Calculated properties

Task: estimate the rev-vdW-DF2//r2SCAN+rVV10 result for hydroxylated wurtzite ZnO(0001), with 5.6 bridging OH per nm², after replacing 3.7 OH per nm² by Br (1.08 nm² cell) (remark: the polar slab has an unscreened field).
Answer: ΔE_vac vs. the unmodified surface (referenced to the potential deep in the slab) 2.18 eV

Q: What does RPBE//r2SCAN+rVV10 give for initially clean m-ZrO2(-111) after O → 2 F exchange at 0.8 O sites per nm² (in-plane supercell area: 1.33 nm2)?
A: The ΔE_vac vs. the unmodified surface (referenced to the potential deep in the slab) is 0.08 eV.

Task: estimate the rev-vdW-DF2//r2SCAN+rVV10 result for initially bare amorphous HfO2, after replacing 0.8 O per nm² by 2 Br each (1.20 nm² cell) (remark: one patch of a glass that a learned potential made).
Answer: ΔE_vac vs. the unmodified surface (referenced to the potential deep in the slab) 0.46 eV

Task: estimate the rev-vdW-DF2//r2SCAN+rVV10 result for SnO2(110) (rutile, fluorinated, 4.7 terminal + 4.7 bridging F per nm²) after 1:2 replacement of O by F at 1.6 O sites per nm² (in-plane supercell area: 1.29 nm2) (remark: a rebuilt layer, which a real surface needn't reach; sensitive to the slab's thickness).
Answer: ΔE_vac vs. the unmodified surface (referenced to the potential deep in the slab) -0.37 eV

Task: estimate the rev-vdW-DF2//r2SCAN+rVV10 result for a hydroxylated β-Ga2O3(010) slab with initial terminal and bridging OH densities of 5.8 and 5.8 nm⁻², respectively, and Br in place of 5.8 OH per nm² (in-plane supercell area: 1.37 nm2).
Answer: ΔE_vac vs. the unmodified surface (referenced to the potential deep in the slab) 1.05 eV

Q: What does r2SCAN+rVV10 give for HCl adsorbed at 3.4 nm⁻² on hydroxylated bixbyite In2O3(111) bearing 3.4 bridge-bonded OH per nm² (in-plane supercell area: 1.78 nm2) (remark: a rebuilt layer, which a real surface needn't reach)?
A: The ΔE_vac vs. the unmodified surface (referenced to the potential deep in the slab) is 1.56 eV.

Q: What does RPBE//r2SCAN+rVV10 give for Si0.5Ge0.5(100)-(2×1) with one H per dimer atom, after substituting Cl for 3.3 H per nm² (in-plane supercell area: 1.23 nm2) (remark: one random arrangement of the alloy; r2SCAN+rVV10 missed its lab check on level shifts)?
A: The ΔE_vac vs. the unmodified surface (referenced to the potential deep in the slab) is 0.62 eV.

Task: estimate the rev-vdW-DF2//r2SCAN+rVV10 result for the F-terminated α-cristobalite SiO2(101) surface (4.9 F/nm²) after replacement of 1.2 O atoms per nm² with 2 F each (in-plane supercell area: 1.63 nm2).
Answer: ΔE_vac vs. the unmodified surface (referenced to the potential deep in the slab) 0.06 eV

Task: estimate the RPBE//r2SCAN+rVV10 result for H-passivated Si(110) (one H per top Si atom) in which 7.2 H/nm² have been swapped for Cl (in-plane supercell area: 1.25 nm2) (remark: r2SCAN+rVV10 missed its lab check on level shifts).
Answer: ΔE_vac vs. the unmodified surface (referenced to the potential deep in the slab) 1.00 eV

Task: estimate the r2SCAN+rVV10 result for initially clean diamond(100)-(2×1) with symmetric dimers after adsorption of 7.9 H atoms per nm² (in-plane supercell area: 1.01 nm2) (remark: r2SCAN+rVV10's magnetism here may be an artefact; this method missed its lab check on level shifts).
Answer: ΔE_vac vs. the unmodified surface (referenced to the potential deep in the slab) -1.43 eV

Task: estimate the HSE06//r2SCAN+rVV10 result for the initially bare amorphous InGaZnO4 surface at hydrogen coverage of 6.9 atoms nm⁻² (in-plane supercell area: 1.16 nm2) (remark: a rebuilt layer, which a real surface needn't reach; one patch of a glass that a learned potential made).
Answer: ΔE_vac vs. the unmodified surface (referenced to the potential deep in the slab) -0.52 eV

Task: estimate the RPBE//r2SCAN+rVV10 result for β-Si3N4(0001) precovered with 6.0 F nm⁻² and 6.0 NH nm⁻², with a further 2.7 HF nm⁻² adsorbed (in-plane supercell area: 1.50 nm2) (remark: a rebuilt layer, which a real surface needn't reach).
Answer: ΔE_vac vs. the unmodified surface (referenced to the potential deep in the slab) -0.03 eV

Task: estimate the HSE06//r2SCAN+rVV10 result for initially bare GaN(10-10), after adsorbing 4.1 HF per nm² (0.99 nm² cell).
Answer: ΔE_vac vs. the unmodified surface (referenced to the potential deep in the slab) 1.57 eV

Q: What does HSE06//r2SCAN+rVV10 give for a MoS2 monolayer with an F adatom density of 11.5 nm⁻² (in-plane supercell area: 1.40 nm2) (remark: a rebuilt layer, which a real surface needn't reach; its electronic state is in doubt)?
A: The ΔE_vac vs. the unmodified surface (referenced to the potential deep in the slab) is 0.38 eV.

Task: estimate the r2SCAN+rVV10 result for hydroxyl-terminated anatase TiO2(001) (4.7 μ1-OH nm⁻²) after HF adsorption at 4.7 nm⁻² (in-plane supercell area: 1.28 nm2) (remark: a rebuilt layer, which a real surface needn't reach).
Answer: ΔE_vac vs. the unmodified surface (referenced to the potential deep in the slab) -0.40 eV

Q: What does RPBE//r2SCAN+rVV10 give for initially bare GaAs(110), after adsorbing 0.7 HF per nm² (1.35 nm² cell) (remark: r2SCAN+rVV10 missed its lab check on level shifts)?
A: The ΔE_vac vs. the unmodified surface (referenced to the potential deep in the slab) is 0.21 eV.